Computed values

1. Nb<sub>2</sub>S<sub>5</sub> in C2/m, no. 12: r2SCAN (remark: doubtful: it relaxed to a cell whose proportions differ from the given one's by over 8%) polycrystalline transverse sound velocity 1.846 km/s, Debye temperature from elastic wave velocities 199.8 K
2. HgNaSbSe<sub>4</sub> in I-4, no. 82, on the lattice of NaHgSbS4: HSE12s calculated smallest direct gap 2.220 eV
3. HfO<sub>7</sub>Si<sub>2</sub>Sr in Cmcm, no. 63: r2SCAN (remark: without LO-TO splitting) top zone-centre optical mode 1225 cm-1
4. Ge<sub>4</sub>Hf<sub>3</sub>Sb<sub>4</sub>Zr in I4mm, no. 107, at 2 GPa: PET-OMat-S (machine-learned potential) average volume per atom 20.7 A^3/atom
5. BCTi<sub>2</sub> in Amm2, no. 38: r²SCAN+SOC average volume per atom 9.8 A^3/atom
6. Co<sub>4</sub>Rh in I4/m, no. 87, +1% biaxial strain in the (001) plane: PBEsol+SOC DOS near E<sub>F</sub> (about ±0.2 eV) 1.276 states/eV per atom, maximum atom-resolved spin moment 1.748 μB, magnitude of the largest atomic orbital magnetic moment 0.080 μB
7. As<sub>4</sub>AuIn<sub>3</sub> in I-42m, no. 121: r²SCAN+SOC DOS near E<sub>F</sub> (about ±0.2 eV) 0.503 states/eV per atom
8. PdPtSb2 in P-3m1: HSE06 DOS near E<sub>F</sub> (about ±0.4 eV) 0.362 states/eV per atom, highest Gamma-point phonon wavenumber of the calculated cell 184.7 cm-1
9. BCuS<sub>2</sub> in I-42d, no. 122, +2% biaxial strain in the (110) plane: PBEsol E(ε) − E(0) 8.937 meV per atom, direction-averaged in-plane stress σ<sub>ip</sub> (positive for tension) 5.070 GPa
10. Mo<sub>3</sub>S<sub>5</sub>Te<sub>3</sub>Zr in P3m1, no. 156: HSE06+D3(BJ) elastic stiffness coefficient c<sub>13</sub> 17.31 GPa, elastic stiffness coefficient c<sub>33</sub> 94.70 GPa, elastic stiffness coefficient c<sub>44</sub> 27.31 GPa, maximum atom-resolved spin moment 0.351 μB, Voigt-Reuss-Hill Poisson ratio ν<sub>VRH</sub> 0.250
11. FeGeMn<sub>2</sub> in F-43m, no. 216: PBEsol (remark: doubtful) bulk modulus B 225 GPa
12. Al<sub>2</sub>N<sub>3</sub>Sc in P-6m2, no. 187, -1.5% uniaxial strain along [1-100]: DSH calculated band-gap energy 4.07 eV
13. AlCuS<sub>4</sub>Sn in I-4, no. 82: r²SCAN+SOC average volume per atom 21.9 A^3/atom
14. Hg<sub>3</sub>Se<sub>5</sub>Zn<sub>2</sub> in R3m, no. 160: PBEsol E<sub>f</sub> -0.36 eV per atom
15. GaLa<sub>4</sub>Zn<sub>3</sub> in R-3m, no. 166: r²SCAN+SOC E<sub>f</sub> -0.41 eV per atom
16. Ba2FeAg in R3m: HSE06 magnetization M 0.00 μB per atom
17. InLi<sub>3</sub>Na<sub>2</sub>O<sub>4</sub> in C2, no. 5: r2SCAN mass per unit volume 3.316 g/cc, mean nearest-neighbour (NN) spacing 2.036 Å, unit-cell parameter a 5.026 Å, b-axis lattice constant 10.23 Å, c 4.886 Å, conventional unit cell angle β 101.7 °
18. Au<sub>2</sub>Ge<sub>2</sub>LaZr in P-3m1, no. 164: r2SCAN average volume per atom 21.4 A^3/atom
19. Rb<sub>2</sub>SnTe<sub>4</sub>Zn in I-42m, no. 121: r2SCAN conduction-band effective mass 0.36 m0
20. RaSe<sub>3</sub>Sr<sub>2</sub> in P-3m1, no. 164, +1% biaxial strain in the (11-20) plane: PBEsol E(ε) − E(0) 1.625 meV per atom, direction-averaged in-plane stress σ<sub>ip</sub> (positive for tension) 0.791 GPa
21. Ru<sub>3</sub>Ti in Pm-3m, no. 221, on the lattice of TiCo3: PET-OMat-S (machine-learned potential) lowest zone-centre optic mode frequency (negative when imaginary) 222.1 cm-1
22. Cd<sub>3</sub>HgSe<sub>6</sub>Zn<sub>2</sub> in P3m1, no. 156, on the lattice of Cd3HgZn2S6: LC-ωPBE calculated band-gap energy 6.18 eV
23. NbRu<sub>3</sub>TaTi in P4mm, no. 99: MACE-MPA-0 (machine-learned potential) bulk modulus B 203 GPa
24. In<sub>5</sub>Sr in P6/mmm, no. 191: optB86b-vdW DOS near E<sub>F</sub> (about ±0.2 eV) 0.474 states/eV per atom